First-principles data

- (10-10)-oriented YCu3Ga2 surface in P63/mmc, no. 194, d_slab = 10.6 Å: PET-OMAD-S (machine-learned potential) surface energy 1.6 J/m²
- (10-11)-oriented Sc4S surface in R-3m, no. 166, d_slab = 11.7 Å: HSE12s (remark: doubtful: it includes the strain energy of another functional's geometry) surface energy 1.1 J/m²
- IrRh2Co4 in C2/m, (100) surface, 4.2 Å film: PBEsol surface energy 2.6 J/m²
- KOsF6 in R-3, (11-20) surface, 3.8 Å film: optPBE-vdW (remark: doubtful: it includes the strain energy of another functional's geometry) surface energy 0.2 J/m²